Simulation summary

calcite-type FeBO₃ | r2SCAN+U with the gap of HSE06, with independent particles | Im(ñ) of the film at 248 nm 1.07 | real part of the film's complex refractive index at 248 nm 2.27
hexagonal GaCoHf (P6̄2m, hexagonal) | r2SCAN, with independent particles | Im(ñ) of the film at 248 nm 2.68 | real part of the film's complex refractive index at 248 nm 1.96
layered perovskite RuSr₂O₄ | r2SCAN, with independent particles | Im(ñ) of the film at 248 nm 0.49 | real part of the film's complex refractive index at 248 nm 2.14
orthorhombic AgPtTh (Cmcm, orthorhombic) | r2SCAN, with independent particles | Im(ñ) of the film at 248 nm 2.14 | real part of the film's complex refractive index at 248 nm 1.96
cubic CuPtHf₂ (Fm3̄m, cubic) | r2SCAN, with independent particles | Im(ñ) of the film at 248 nm 2.20 | real part of the film's complex refractive index at 248 nm 2.54
LaTl2In (P4/mmm) | r2SCAN, with independent particles | Im(ñ) of the film at 248 nm 2.41 | real part of the film's complex refractive index at 248 nm 1.23
monoclinic In₃CuNa₂ (Cm, monoclinic) | r2SCAN, with independent particles | Im(ñ) of the film at 248 nm 2.02 | real part of the film's complex refractive index at 248 nm 0.63
tetragonal IrNiSr₂O₆ (I4/m, tetragonal) | r2SCAN with the gap of HSE06, with independent particles | Im(ñ) of the film at 248 nm 0.63 | real part of the film's complex refractive index at 248 nm 1.67